Simulation summary

crystal  system  theory  remark  result
vacuum-separated HfO2 (011) slab containing 5 cation planes and constructed from the non-centrosymmetric orthorhombic structure (space group Pca2_1)  polar axis along c, clean surfaces  HSE06 on r2SCAN+rVV10 geometries  not checked against measurements; the k-mesh can miss a band edge  surface ionization energy at the positive end of the polarization 5.26 eV; IP on the negative side of the polarization 6.91 eV; electron affinity (positive polarization face) 1.52 eV; depth of the conduction band minimum below the vacuum level of the negative polar face 3.16 eV; theoretical E_g (counting any surface states) 3.7 eV
free-standing ZrO2 slab (parent phase: tetragonal P42/nmc, orientation: (001), cation layers: 6)  1 oxygen per 26 Å² of each face exchanged for 2 chlorine apiece, indices for lattice parameters 3.6, 3.6 and 5.2 Å  one-shot HSE06 on r2SCAN+rVV10 orbitals and geometries  this method missed its lab check; it may have no barrier to the lower form; only metastable; the k-mesh can miss a band edge  ionization energy from the bulk VBM averaged over both surfaces 10.15 eV